Computed values

compound, symmetry, theory, bulk modulus [GPa]
CsCeCdSe3, "Cmcm, orthorhombic", r2SCAN+rVV10, 24
CaMgGa3, "I-4m2, tetragonal", r²SCAN, 56
SrAg2F6, "Cmcm, orthorhombic", r²SCAN, 40
Ag2Cu2AsO6, C2/m, r²SCAN, 87
C6H8O6, "P2_1, monoclinic", r2SCAN+rVV10, 22
YIn(AsO4)2, I-4m2, r²SCAN, 142
CaRh4Ga8, I4/mmm, r²SCAN, 135
Mg4NF5, "C2/m, monoclinic", r²SCAN, 71